First-principles data

compound	space group	case	theory	result
tetragonal TiTaAl2 (221)	P4/mmm	-	r²SCAN	WF 4.2 eV
orthorhombic Li4Sr4Sb3As	Pmc21	-	the study of doping limits (r2SCAN, against HSE06's band edges)	E_C − E_F at the n-type doping limit -0.20 eV; E_pin(p-type) − E_VBM -0.78 eV
triclinic LiBa24Sb6I29	P1	-	HSEsol	calculated E_gap 0.5 eV
MnTi2N3	Cm	-	r²SCAN	atomic volume 10 A^3/atom
Ni4RhGaAl4	R3m	-	HSE06+D3	net magnetization 0.0 μ_B/atom
TlScHf2N2	P63/mmc	neutral N vacancy, N-rich	LDA	formation enthalpy 4.7 eV
orthorhombic NaLi2AlS3	Pnma	-	HSE06+D3	net magnetization 0.0 μ_B/atom
orthorhombic In4Ga2O9	Cmcm	-	r2SCAN for the defects, against the other code's G0W0 band edges	p-type pinning level above the G0W0 valence band edge 1.93 eV; n-type doping limit below the G0W0 CBM -1.91 eV